{"formula": "adsorbate-free Mo (110) facet", "case": "surface Mo atom (bonded to H and 10 Mo, and to Si of the adsorbate; level with the adsorbate-free surface's top heavy atom) beside reacted Si(nPr)(OMe)3 (split into C5H13O2Si (on Mo) and CH3O (on Mo)), adsorption density 0.65 nm⁻²", "xc": "r²SCAN on r²SCAN+rVV10 geometries", "remark": "other products may be lower", "Bader charge of Mo (ground state) [e]": 0.08, "Bader charge of Mo (with the core hole, counting its charge) [e]": -0.36}